DFT results

triclinic K₃Na₅Ti₄O₁₂ (P1) by r2SCAN+rVV10 → calculated band gap 4.19 eV
orthorhombic AlSeBr (Pca2₁) by HSE → calculated band gap 4.51 eV
cubic BaCuP (P2₁3) by HSE → calculated band gap 1.50 eV
orthorhombic KZn₂F₅ (Cmmm) by HSE → calculated band gap 5.92 eV